Within PBEsol, Bi-V is found to have a theoretical density of 11.59 g/cm³, an avg. NN distance rNN of 3.388 Å, an a-axis lattice constant of 3.913 Å and a minimum pair distance r_min around Bi sites of 3.388 Å. Experiment gives Bi (rhombohedral, R-3m) a density of 9.8 g/cm³ (298 K).